Calculated properties

face-centered cubic metallic lead by PBEsol => ν (Hill average) 0.381, polycrystalline longitudinal sound velocity 2.346 km s⁻¹, shear sound speed (polycrystalline) 1.030 km s⁻¹, Debye characteristic temperature from elastic data 111.3 K [observed: Poisson's ratio = 0.431, longitudinal speed of sound = 2.2 km/s (isotropic), transverse speed of sound = 0.7 km/s (isotropic), Debye temperature = 105 K (fcc)]